Simulation summary

orthorhombic La2NiN (space group No. 63) by r²SCAN → plasma frequency ωp 3.37 eV, Fermi velocity vF (rms) 4.17 ×10⁵ m/s, resistivity–mean free path product (ρλ) 19.4 ×10⁻¹⁶ Ω m², lowest Drude plasma frequency 1.63 eV, maximum plasma frequency 4.35 eV, resistivity × MFP along the best axis 11.8 ×10⁻¹⁶ Ω m²
ZrIr2 (space group I41/amd) by r²SCAN → plasma frequency ωp 4.87 eV, Fermi velocity vF (rms) 5.37 ×10⁵ m/s, resistivity–mean free path product (ρλ) 11.5 ×10⁻¹⁶ Ω m², lowest Drude plasma frequency 2.79 eV, maximum plasma frequency 5.63 eV, resistivity × MFP along the best axis 8.59 ×10⁻¹⁶ Ω m²
tetragonal Zr2Ru5SiB2 (space group No. 127) by r²SCAN → plasma frequency ωp 3.39 eV, Fermi velocity vF (rms) 4.15 ×10⁵ m/s, resistivity–mean free path product (ρλ) 19.7 ×10⁻¹⁶ Ω m², lowest Drude plasma frequency 2.29 eV, maximum plasma frequency 4.90 eV, resistivity × MFP along the best axis 10.7 ×10⁻¹⁶ Ω m²
hexagonal Sc3Co2In3 (space group No. 189) by r²SCAN → plasma frequency ωp 2.74 eV, Fermi velocity vF (rms) 3.26 ×10⁵ m/s, resistivity–mean free path product (ρλ) 24.1 ×10⁻¹⁶ Ω m², lowest Drude plasma frequency 1.98 eV, maximum plasma frequency 3.83 eV, resistivity × MFP along the best axis 13.4 ×10⁻¹⁶ Ω m²
CuAl2O4 spinel by r²SCAN → plasma frequency ωp 0.36 eV, Fermi velocity vF (rms) 1.00 ×10⁵ m/s, resistivity–mean free path product (ρλ) 402 ×10⁻¹⁶ Ω m²
orthorhombic In5Te (space group No. 65) by r²SCAN → plasma frequency ωp 5.74 eV, Fermi velocity vF (rms) 8.96 ×10⁵ m/s, resistivity–mean free path product (ρλ) 14.2 ×10⁻¹⁶ Ω m², lowest Drude plasma frequency 5.47 eV, maximum plasma frequency 6.24 eV, resistivity × MFP along the best axis 12.7 ×10⁻¹⁶ Ω m²
Ru2Si (space group I4/mmm) by r²SCAN → plasma frequency ωp 6.17 eV, Fermi velocity vF (rms) 4.65 ×10⁵ m/s, resistivity–mean free path product (ρλ) 6.60 ×10⁻¹⁶ Ω m², lowest Drude plasma frequency 5.03 eV, maximum plasma frequency 6.66 eV, resistivity × MFP along the best axis 5.93 ×10⁻¹⁶ Ω m²
orthorhombic Ba2Rh3Bi4 (space group No. 69) by r²SCAN+rVV10 → plasma frequency ωp 1.99 eV, Fermi velocity vF (rms) 2.90 ×10⁵ m/s, resistivity–mean free path product (ρλ) 39.8 ×10⁻¹⁶ Ω m², lowest Drude plasma frequency 1.62 eV, maximum plasma frequency 2.36 eV, resistivity × MFP along the best axis 27.9 ×10⁻¹⁶ Ω m²